Hf2Si3C5 in P3m1, No. 156 | PET-OMAD-S+D3(BJ) (machine-learned potential) | elastic constant C44 8.47 GPa | Poisson's ratio (Hill average) 0.379